Computed values

Calculations on the gas-phase silylation MoO2(acac)2 + Si2H6 → MoO2(SiH3)(acac) + SiH3OC(CH3)(CHC(CH3)(O)) (acac: acetylacetonate) with ωB97X-D3(BJ) (remark: a species has a lower, rearranged form) yield a reaction entropy change ΔS at 298 K and a pressure of 1 bar of 39.0 J/(mol K) and a reaction zero-point energy change ΔE_ZPE of 4.6 kJ mol⁻¹.

Calculations on the gas-phase oxidative addition Ir(EtCp) + SiH2Cl2 → IrH(SiHCl2)(EtCp) with ωB97X-D3(BJ) yield a reaction entropy change ΔS at 298 K and a pressure of 1 bar of -202.7 J/(mol K) and a reaction zero-point energy change ΔE_ZPE of 8.1 kJ mol⁻¹.

With ωB97X-D3(BJ), we obtain for the abstraction reaction MoBr4 + CH3 → MoBr3 + CH3Br in the gas phase a reaction entropy change ΔS at 298 K and a pressure of 1 bar of 18.0 J/(mol K) and a reaction zero-point energy change ΔE_ZPE of 17.7 kJ mol⁻¹.

Calculations on the protolytic elimination of HF from SiF4 + N2H4 to form SiF3NHNH2 in the gas phase with ωB97X-D3(BJ) yield a reaction entropy change ΔS at 298 K and a pressure of 1 bar of 3.9 J/(mol K) and a reaction zero-point energy change ΔE_ZPE of -8.9 kJ mol⁻¹.

Calculations on the protolytic elimination of HCl from Al(CH3)2Cl + CH3OH to form Al(CH3O)(CH3)2 in the gas phase with ωB97X-D3(BJ) yield a reaction entropy change ΔS at 298 K and a pressure of 1 bar of -15.6 J/(mol K) and a reaction zero-point energy change ΔE_ZPE of -10.1 kJ mol⁻¹.

With ωB97X-D3(BJ), we obtain for the protolytic elimination of HCl from ZrCl4 + CH3OH to form Zr(CH3O)Cl3 in the gas phase a reaction entropy change ΔS at 298 K and a pressure of 1 bar of -2.8 J/(mol K) and a reaction zero-point energy change ΔE_ZPE of -10.6 kJ mol⁻¹.

With ωB97X-D3(BJ), we obtain for the gas-phase ligand exchange MoF6 + Al(CH3)2Cl → MoClF5 + Al(CH3)2F a reaction entropy change ΔS at 298 K and a pressure of 1 bar of 16.6 J/(mol K) and a reaction zero-point energy change ΔE_ZPE of -0.8 kJ mol⁻¹.

With ωB97X-D3(BJ), we obtain for the gas-phase reaction Hf(CH3)2Cp2 + cyclo[OSiH2OSiH2OSiH2] → Hf(OSiH2OSiH2OSiH2CH3)(CH3)Cp2 (second reactant: a molecular model of a siloxane ring of three Si; surface modeled: silica) a reaction entropy change ΔS at 298 K and a pressure of 1 bar of -164.4 J/(mol K) and a reaction zero-point energy change ΔE_ZPE of 5.8 kJ mol⁻¹.

Calculations on the Al(CH3)2 + HCl abstraction channel of the gas-phase Cl + AlH(CH3)2 reaction with ωB97X-D3(BJ) yield a reaction entropy change ΔS at 298 K and a pressure of 1 bar of 15.5 J/(mol K) and a reaction zero-point energy change ΔE_ZPE of -1.2 kJ mol⁻¹.

With ωB97X-D3(BJ), we obtain for the gas-phase reaction Hf(CH3O)3Cp + HOSiH2OSiH2OH → Hf(OSiH2OSiH2OH)(CH3O)3 + CpH (second reactant: a molecular model of a pair of neighbouring silanols; surface modeled: silica) (remark: the new group bends back onto the metal, which a surface may not allow) a reaction entropy change ΔS at 298 K and a pressure of 1 bar of -34.0 J/(mol K) and a reaction zero-point energy change ΔE_ZPE of 1.2 kJ mol⁻¹.

With ωB97X-D3(BJ), we obtain for the insertion reaction Si(CH3)4 + SiH2 → CH3SiH2Si(CH3)2CH3 in the gas phase a reaction entropy change ΔS at 298 K and a pressure of 1 bar of -130.3 J/(mol K) and a reaction zero-point energy change ΔE_ZPE of 15.7 kJ mol⁻¹.

Calculations on the exchange reaction NbF5(g) + Zn(C2H5)2(g) → Nb(C2H5)F4(g) + Zn(C2H5)F(g) with ωB97X-D3(BJ) yield a reaction entropy change ΔS at 298 K and a pressure of 1 bar of 7.9 J/(mol K) and a reaction zero-point energy change ΔE_ZPE of 1.0 kJ mol⁻¹.

With ωB97X-D3(BJ), we obtain for the gas-phase ligand exchange Ru(dmpd)2 + Al(CH3)3 → Ru(dmpd)(CH3) + Al(dmpd)(CH3)2 (dmpd: 2,4-dimethylpentadienyl) a reaction entropy change ΔS at 298 K and a pressure of 1 bar of 51.6 J/(mol K) and a reaction zero-point energy change ΔE_ZPE of -8.7 kJ mol⁻¹.

Calculations on the gas-phase oxidative addition Rh(C2H4)Cp + CH4 → RhH(C2H4)(CH3)Cp with ωB97X-D3(BJ) yield a reaction entropy change ΔS at 298 K and a pressure of 1 bar of -144.8 J/(mol K) and a reaction zero-point energy change ΔE_ZPE of 7.0 kJ mol⁻¹.

Calculations on the gas-phase reaction HfI4 + Si(CH3)(OSiH3)3 → Hf(CH3)I3 + SiI(OSiH3)3 (second reactant: a molecular model of a methyl; surface modeled: a low-k organosilicate) with ωB97X-D3(BJ) yield a reaction entropy change ΔS at 298 K and a pressure of 1 bar of 35.4 J/(mol K) and a reaction zero-point energy change ΔE_ZPE of -6.9 kJ mol⁻¹.

Calculations on the exchange reaction Ni(CH2CHCH2)2(g) + SiH2Cl2(g) → Ni(CH2CHCH2)Cl(g) + SiH2ClCH2CHCH2(g) with ωB97X-D3(BJ) yield a reaction entropy change ΔS at 298 K and a pressure of 1 bar of 47.7 J/(mol K) and a reaction zero-point energy change ΔE_ZPE of -1.2 kJ mol⁻¹.